Simulation summary

free-standing (110) film of zinc blende GaN (F-43m) that is 10 cation layers thick, indexed with a = 4.5 Å, b = 4.5 Å, c = 4.5 Å, (2×2) slab, each surface with 6 adsorbed H$_{2}$O per 57 Å² by r2SCAN on r2SCAN+rVV10 geometries (remark: not checked against measurements; some molecules are loosely bound and turn easily; sensitive to the arrangement of H) -> magnitude of the vacuum potential step across the slab 0.01 eV
unsupported 8-cation-layer Hf$_{0.5}$Zr$_{0.5}$O$_{2}$ (110) slab cleaved from the monoclinic P21/c phase, alternating Hf/Zr layers, coverage of 1 NH$_{3}$ per 38 Å² surface cell on each side by r2SCAN on r2SCAN+rVV10 geometries (remark: not checked against measurements; sensitive to the arrangement of H) -> magnitude of the vacuum potential step across the slab 0.17 eV